rubidium protactinium uranium selenide (Rb3PaU3Se8) (space group R-3m, no. 166) by r²SCAN+rVV10 → site moments (Pa) 1.07 μB, site moments (U) 2.64 μB
Fe3Pt2 intermetallic (space group I4/mmm, no. 139) by r²SCAN → site moments (Pt) 0.43 μB
Li2MnOF3 (space group P41, no. 76) by r²SCAN+U → site moments (Mn) 3.32 μB, site moments (O) -0.04 μB
iron nickel arsenide (Fe3NiAs8) (space group P2/m, no. 10) by r²SCAN → site moments (Ni) -0.06 μB
Cs2NiBr5 (space group I4mm) by r²SCAN+U+rVV10 → site moments (Ni) 1.27 μB
Co2CrSi (space group Fm-3m) by r²SCAN → site moments (Co) 1.04 μB, site moments (Cr) 2.05 μB, site moments (Si) -0.06 μB
cesium potassium nickel bromide (Cs2KNiBr6) (space group P-3m1, no. 164) by r²SCAN+U+rVV10 → site moments (Ni) 1.45 μB, site moments (Br) -0.06 μB
CuNi2Mn3(PO4)6 (space group P1) by r²SCAN+U → site moments (Cu) -1.08 μB
silver cobalt indium fluoride (AgCoInF6) (space group P-31c, no. 163) by r²SCAN+U → site moments (Co) 2.65 μB
rubidium nickel neptunium sulfide (Rb2Ni2NpS4) (space group C2/m, no. 12) by r²SCAN → site moments (Ni) -1.04 μB, site moments (Np) 3.30 μB
KV(CO3)(PO4) (space group P21, no. 4) by r²SCAN+U → site moments (V) 0.81 μB
rubidium europium molybdenum oxide (RbEuMo2O8) (space group P4/nnc, no. 126) by r²SCAN → site moments (Eu) 5.98 μB
TlAcMn2O6 (space group Imm2) by r²SCAN+U → site moments (Mn) 3.37 μB
Ti5VCo6 intermetallic (space group Immm, no. 71) by r²SCAN → site moments (V) 1.33 μB
Fe2Al (space group Immm) by r²SCAN → site moments (Fe) 2.63 μB, site moments (Al) -0.10 μB
barium gadolinium platinum oxide (Ba4GdPt3O12) (space group C2/m, no. 12) by r²SCAN → site moments (Gd) 6.80 μB